α-BaZrP₂O₈ in C2/m; r²SCAN; electronic permittivity by r2SCAN 2.89
K₂TeBr₂Cl₄ in I4/m; r²SCAN; electronic permittivity by r2SCAN 3.52
YLi₂IO₆ in R3̄; r²SCAN; electronic permittivity by r2SCAN 3.40
Tl2SnP2S6 in P-3; r²SCAN; electronic permittivity by r2SCAN 7.86